a-SiO₂ with a surface OH coverage of 4.1 per nm², reaction O-H* + Ru(EtCp)2 → O-Ru(EtCp)* + EtCpH (Ru(EtCp)2 = bis(ethylcyclopentadienyl)ruthenium) at a full inhibitor layer of butanoic acid (bound by nPrCOOH + OH* → C4H7O2* + H2O; 3.4 per nm²), A = 1.45 nm², P = 10 Pa by transition-state theory on optB88-vdW//r2SCAN+rVV10 (remark: not checked against measurements; a higher saddle may lie on the way; one patch of a glass that a learned potential made; the slab has a lower form; with estimated vibrations) -> log10 of the net rate per site in s⁻¹ at 150 °C, for this reaction in the absence of competing ones -37.2, log10 of the net rate per site in s⁻¹ at 250 °C, for this reaction in the absence of competing ones -30.7, log10 of the net rate per site in s⁻¹ at 350 °C, for this reaction in the absence of competing ones -26.3